First-principles data

Sr-Ca-Cd-Sn compound SrCaCd<sub>2</sub>Sn<sub>2</sub> (P3m1)
functional: DFT-PBEsol
remark: without LO-TO splitting
highest zone-center phonon frequency: 178 cm-1

Ba<sub>2</sub>AuO<sub>2</sub>Cl (R-3m), under biaxial strain of +1% in the (11-20) plane
functional: DFT (r2SCAN)
volume: 26.3 Å³/atom

cadmium hafnium arsenide CdHfAs<sub>2</sub> (R-3m), with the lattice vectors of MgHfAs<sub>2</sub>
functional: DFT (r2SCAN)
lowest optical phonon at the zone centre (negative if imaginary): 74.68 cm⁻¹

PbTi2O5 (C2)
functional: DFT-PBEsol
formation energy: -2.66 eV/atom

cesium barium manganese bromide Cs<sub>2</sub>BaMnBr<sub>6</sub> (P-3m1)
functional: r2SCAN+rVV10
mean electron effective mass: 1.29 m_e

MgHg<sub>5</sub>S<sub>5</sub>Se (Cm)
functional: DFT (r2SCAN)
formation energy: -0.45 eV/atom

zirconium oxide Zr<sub>4</sub>O (Pm-3m)
functional: r2SCAN+rVV10
density of states within about 0.2 eV of the Fermi level: 0.665 states/eV per atom

chalcopyrite copper gallium ditelluride
functional: DFT-PBEsol
remark: without LO-TO splitting
highest zone-center phonon frequency: 205 cm-1

In<sub>2</sub>Ga<sub>3</sub>AsBi<sub>4</sub> (R3m)
functional: DFT-PBEsol
remark: without LO-TO splitting
highest zone-center phonon frequency: 225 cm-1

barium strontium bismuth sulfide BaSrBi<sub>2</sub>S<sub>5</sub> (Cm), +1.2% shear, axes [100] and [010]
functional: DFT-PBEsol
lowest optical phonon at the zone centre (negative if imaginary): 58.87 cm⁻¹
mean electronic relative permittivity: 9.726
long-wavelength refractive index (mean over directions): 3.119

GaTeCl (P21/m)
functional: rVV10
remark: without LO-TO splitting
highest zone-center phonon frequency: 361 cm-1

HfWSe2Te2 (P3m1)
functional: r2SCAN+rVV10
lowest optical phonon at the zone centre (negative if imaginary): 17.97 cm⁻¹

tantalum niobium silicide TaNbSi (Fmmm)
functional: PET-OMAD-S (machine-learned potential)
remark: without LO-TO splitting
highest zone-center phonon frequency: 381 cm-1

Au<sub>2</sub>Al<sub>2</sub>SSe<sub>3</sub> (C2)
functional: DFT (r2SCAN)
density: 6.294 g/cm³
mean distance to the nearest neighbour: 2.376 Å
lattice constant a: 11.94 Å
lattice constant b: 6.036 Å
lattice constant c: 6.052 Å
β of the conventional cell: 119.9 °

Hf-Mn-Ir compound Hf<sub>2</sub>Mn<sub>3</sub>Ir (R-3m), under biaxial strain of -2% in the (11-20) plane
functional: HSEsol
remark: not the ground state
calculated band gap: 0.00 eV

La5C (R-3m)
functional: DFT-PBEsol
density of states within about 0.2 eV of the Fermi level: 1.111 states/eV per atom
shear modulus (Hill average): 14.45 GPa
Young's modulus (Hill average): 37.56 GPa
elastic constant C11: 71.24 GPa
elastic constant C12: 23.34 GPa
elastic constant C13: 10.96 GPa

Mn-Fe-Ag-Al compound MnFe<sub>3</sub>Ag<sub>2</sub>Al<sub>6</sub> (I4mm)
functional: DFT-PBEsol
density: 6.329 g/cm³
mean distance to the nearest neighbour: 2.513 Å
lattice constant a: 4.027 Å
lattice constant c: 19.41 Å
mean distance from Fe to its 8 nearest neighbours: 2.462 Å
mean distance from Mn to its 8 nearest neighbours: 2.517 Å

Ba<sub>3</sub>Mg<sub>3</sub>Sb<sub>2</sub>AsH<sub>3</sub> (R3)
functional: WC
volume: 23.6 Å³/atom

strontium scandium oxide Sr<sub>3</sub>Sc<sub>2</sub>O<sub>6</sub> (I4/mmm), under biaxial strain of +2.4% in the (001) plane
functional: r2SCAN+rVV10
energy relative to the unstrained cell: 12.73 meV/atom
mean in-plane stress, positive in tension: 5.534 GPa

BeCdSSe (P3m1)
functional: WC
calculated smallest direct gap: 0.996 eV

VReS3Te (P3m1, trigonal)
functional: HSE06+D3(BJ)
elastic constant C44: 35.37 GPa
Poisson's ratio (Hill average): 0.206

LaCN<sub>2</sub>I (P2<sub>1</sub>/m)
functional: DFT (r2SCAN)
remark: doubtful
hole mass (harmonic mean over directions): 0.628 m_e

YInSc<sub>2</sub>Al<sub>2</sub>N<sub>6</sub> (Cm)
functional: MGGAC
calculated smallest direct gap: 2.196 eV

Mn-Pb-Al compound MnPbAl<sub>2</sub> (I4/mmm)
functional: PBEsol+DMFT
largest lasting moment of a d shell in the paramagnet: 3.342 μB
largest instantaneous moment of a d shell: 3.514 μB